C4H12I4N2 in P-1, no. 2, at 8 GPa by AK13 => mean electronic relative permittivity 4.882, long-wavelength refractive index (mean over directions) 2.209
Pb2HgS2Te in Cm, no. 8 by PBEsol (remark: doubtful) => mean electronic relative permittivity 16.77, long-wavelength refractive index (mean over directions) 4.096
C6H9N3S2 in P21, no. 4 by AK13 => mean electronic relative permittivity 2.674, long-wavelength refractive index (mean over directions) 1.635
AgCdSbS4 in I-4 by PBEsol (remark: doubtful) => mean electronic relative permittivity 7.011, long-wavelength refractive index (mean over directions) 2.648